First-principles data

## CaPbTe2 [R-3m]
PBEsol results
bulk modulus: 42 GPa